Computed values

amorphous HfO2 film surface with an areal OH density of 6.7/nm², reaction O-H* + HfCp2Cl2 → O-Hf(C5H5)2Cl* + HCl (HfCp2Cl2 = dichlorobis(cyclopentadienyl)hafnium) at a full inhibitor layer of butanethiol (bound by BuSH + OH* → C4H9S* + H2O; 3.3 per nm²), less one molecule per cell,, 1.19 nm² supercell
functional: ωB97M-V//r²SCAN+rVV10
remark: not checked against measurements; one patch of a glass that a learned potential made
energy of the separated products relative to the separated reactants: -0.24 eV

H2 on the (111) surface of molybdenum
functional: optB88-vdW//rev-vdW-DF2
remark: the same calculation in rev-vdW-DF2 missed its lab check on binding energies
free energy of adsorption with harmonic vibrational contributions at 200 °C and 10 Pa: 0.76 eV
free energy of adsorption with harmonic vibrational contributions at 300 °C and 10 Pa: 0.95 eV
free energy of adsorption with harmonic vibrational contributions at 400 °C and 10 Pa: 1.14 eV

(101)-oriented α-cristobalite SiO2 with a single-silanol surface concentration of 4.9 × 10¹⁴ cm⁻², surface O atom (bonded to Si, and to Al of the adsorbate; 0.3 Å below the adsorbate-free surface's top heavy atom) beside the adsorbed product of the step O-AlEt2* + NH3 → O-AlEt(NH2)* + C2H6 (earlier: AlEt3 monomer binds at O-H and loses Et as C2H6), 0.61 nm⁻² coverage
functional: HSE06 ΔSCF on r²SCAN+rVV10 geometries
remark: its lab check passed, but had no case like this; the product may have lower forms
O 1s binding energy (referenced to the vacuum level of the adsorbate-free surface, calibrated to one measured line): 536.61 eV
ΔBE(O 1s) vs. the substrate peak: -1.34 eV

InGaZnO4 [P2/m], Ga on Zn's site next to a vacancy of O, with its cations ordered, on the O site with 3 In + 1 Zn neighbours at a mean 2.12 Å, net spin 1 μB at charge +2 and 0 μB at charge +1, in a metastable form at charge +1
functional: HISS
remark: one charge is never the lowest (negative U); the pair isn't bound at some charges; such values missed their lab check
E_em for electron capture at q = +2 (vertical, if radiative): 0.12 eV
vertical defect-to-conduction-band transition energy, initial charge +1: 2.96 eV
photon energy of vertical emission on hole capture at charge +1, if radiative: 1.08 eV
vertical optical ionization energy, hole to the valence band, initial charge state +2: 3.93 eV

cubic Cu [Fm-3m], (11 9 -1)-oriented surface, non-reconstructed, misoriented from the (110) plane
functional: PBEsol
remark: not checked against measurements
work function φ: 4.5 eV

wurtzite GaN alloyed with Zn and Zr at 8.33% and 8.33% of the cation sites, respectively, (0001) film, biaxial strain ε = 0%, one quasi-random cation arrangement in a Ga40Zn4Zr4N48 cell
functional: r2SCAN
remark: not checked against measurements
static dielectric tensor component ε_11 = ε_22 at constant strain (3 ∥ c): 10.48
ε_zz (static, z ∥ c) at constant strain: 13.07

amorphous phase of In-Ga-Zn-O with 1:1:2 cation stoichiometry, Ga atom (neighbours O at 1.81, 1.83 and 1.89 Å; nearest metal Zn at 2.72 Å; 2.3 Å from the defect) with the most spin in its sphere at an O vacancy (charge +1; the missing O was bonded to 1 In, 1 Ga and 2 Zn; nearest metals Zn at 2.2 Å, Ga at 2.3 Å, In at 2.5 Å, Zn at 2.7 Å and Zn at 2.9 Å)
functional: HSE06 on r²SCAN geometries
remark: a learned potential made the glass; this form is never the stable one in HSE06
s-orbital spin population in the atom's PAW sphere: 0.088 electrons
p spin population ρ_p inside the atom's PAW sphere: 0.101 electrons
atomic d spin population ρ_d within the PAW radius: 0.012 electrons

GaMe3 adsorbed on amorphous Al2O3 with 7.2 OH per nm², coverage 0.90 × 10¹⁴ cm⁻², molecular state
functional: r²SCAN+rVV10
remark: one small patch, and a learned potential made the glass; the surface is metastable, as it has a lower form; a bond of the surface opens
shortest Ga-O bond length between adsorbate and surface: 2.06 angstrom
largest change in gallium-carbon bond length on adsorption: 0.032 angstrom